GaBP2 [P3m1], +0.8% biaxial strain in the (11-20) plane by GW (G₀W₀@r2SCAN) → computed direct band gap 1.340 eV
Sr2IrPt3In4 [#115] by LDA → density of states within about 0.2 eV of the Fermi energy 0.505 states/eV per atom
NbTi2Te6 [#12] by rVV10 → wavenumber of the lowest-lying optical phonon at the Brillouin zone centre (negative if imaginary) 60.21 1/cm
CuAu2AgIn2 [R3m] by r2SCAN → density of states within about 0.2 eV of the Fermi energy 0.381 states/eV per atom
PbMg2SeTe2 [#8] by WC → average electron effective mass 0.59 m₀
Sr2PdLiAs2 [#187] by LDA (remark: doubtful: it includes the strain energy of another functional's geometry) → formation energy from the elements -1.00 eV per atom
ordered TaWS3.5Te0.5 [#156] by vdW-DF3-opt1 → cell volume per atom 19.3 Å³ per atom
Hg2ZnSe2Te [#119] by Stillinger-Weber (force field) → C44 20.48 GPa, Poisson's ratio (Hill) 0.351, polycrystalline longitudinal sound velocity 3.121 km/s, polycrystalline transverse sound velocity 1.497 km/s, elastic Debye temperature θD 165.4 K
SrHgAs [P-6m2] by PET-OMAD-S (machine-learned potential) (remark: doubtful: the cell is unstable against strain in DFT) → C11 51.82 GPa, C12 72.14 GPa, C13 17.96 GPa, C33 58.15 GPa, C44 16.19 GPa
RaSb2O6 [P-31m], +1.5% biaxial strain in the (0001) plane by mBJ → computed direct band gap 4.476 eV
Mg2InSbO6 [#146] by PBEsol → computed direct band gap 2.409 eV
Ag2PbSnO4 [#187] by LDA (remark: doubtful: it includes the strain energy of another functional's geometry) → formation energy from the elements -0.79 eV per atom
Fe3Al2Si [#164], (0001)-plane biaxial strain: -1% by PBEsol → unit-cell parameter a 3.914 Å, lattice constant c 4.882 Å, volumetric mass density 6.400 g/cm^3, mean nearest-neighbour distance 2.386 Å, min. Si–1NN distance 2.382 Å, first-shell Si bond distance (max.) 2.441 Å
A15 trimolybdenum silicide [#223], +3% biaxial (001) strain at constant perpendicular cell length by rMS-RPBEl → reflectivity R(λ = 589 nm) 60.33 %, RI at 589 nm 4.454, extinction coefficient at 589 nm 3.893, RI at 193 nm 1.625, extinction coefficient at 193 nm 2.811
MnGaSbS [#160] by PET-OMat-S (machine-learned potential) (remark: not the ground state) → C44 15.20 GPa, Poisson's ratio (Hill) 0.308, polycrystalline longitudinal sound velocity 4.084 km/s, polycrystalline transverse sound velocity 2.149 km/s, elastic Debye temperature θD 242.0 K
Sr3Al3Si2SbO14 [P321], -1.5% biaxial strain in the (0001) plane by RS-DDH → computed direct band gap 7.580 eV
Be2Zn2STe3 [R3m] by PBEsol → average electron effective mass 0.18 m₀
ScSe3 [#63], uniaxial [010] strain of -2.4% by r2SCAN+D3(BJ) → unit-cell parameter a 3.791 Å, length of lattice vector b 22.83 Å, lattice constant c 3.792 Å, volumetric mass density 5.704 g/cm^3, mean nearest-neighbour distance 2.737 Å, min. Sc–1NN distance 2.792 Å
Fe2Rh5Pt [#139] by r2SCAN → net magnetization 1.04 μB/atom
ordered Ti0.25Zr0.75SSe [#156] by rVV10 → cell volume per atom 23.6 Å³ per atom
Nb2TaVGe2 [#71] by PBEsol → elastic Debye temperature θD 361.5 K
Zr2IrNi [#38] by PET-OMat-S (machine-learned potential) (remark: without LO-TO splitting) → top zone-centre optical mode 188 1/cm
MnP-type zirconium monotelluride, under +1.5% shear between [010] and [001] by HSE06 → density of states within about 0.2 eV of the Fermi energy 0.292 states/eV per atom
ordered Cd0.875Mg0.125Se0.125Te0.875 [#160] by SevenNet-0 (machine-learned potential) → C44 8.93 GPa, Poisson's ratio (Hill) 0.367, polycrystalline longitudinal sound velocity 3.065 km/s, polycrystalline transverse sound velocity 1.405 km/s, elastic Debye temperature θD 143.7 K
P2AsSe2 [#12] by r2SCAN+D3(BJ) → mean first-shell distance at the P site 2.475 Å
CoPdZrSi2 [#22], atomic ordering with F222 symmetry by HSE06 (remark: doubtful: it includes the strain energy of another functional's geometry) → ΔE relative to the I-4m2 configuration -31.55 meV/atom
Al3B3N4As2 [#38] by r2SCAN+D3(BJ) → formation energy from the elements -0.32 eV per atom
Cd3Be2Se5 [#44] by mBEEF → average electron effective mass 0.17 m₀
Sn7S2Se2Te3 [R-3m], +2.4% biaxial strain in the (0001) plane, other dimensions held by r2SCAN → computed band-gap energy 0.00 eV
ordered H3In0.5Ga0.5NF3 [#8], (001)-plane biaxial strain: +2% by HSE06@PBE → computed direct band gap 6.746 eV
CaAuBi [#186], +3% biaxial (0001) strain at constant perpendicular cell length by HSE06 → computed band-gap energy 0.00 eV
CdPbAs2 [#122] by optB88-vdW → formation energy from the elements 0.00 eV per atom